Simulation summary

DFT (PBEsol) predicts that monoclinic Y2La2ON3 (Pm, No. 6) has a mean distance from the Y site to its 6 nearest neighbours of 2.440 Å.
r2SCAN meta-GGA gives monoclinic Sc4InYN6 (C2/m, No. 12) a mean distance from the Y site to its 6 nearest neighbours of 2.351 Å.
HSE06 hybrid DFT gives Y4GaN5 (C2/m) a mean distance from the Y site to its 6 nearest neighbours of 2.404 Å.
r2SCAN meta-GGA gives Sc2In3YN6 (C2/m) a mean distance from the Y site to its 6 nearest neighbours of 2.362 Å.